Q: What does PBEsol give for a thin film exposing the (110) face of indium (≈13 Å thick, In → Ta substitution at the outermost In sites)?
A: The work function is 4.83 eV.

Task: estimate the rev-vdW-DF2 result for a sheet of GeBiInTe4 [R3m] (1 layer) (remark: doubtful).
Answer: electron affinity 5.30 eV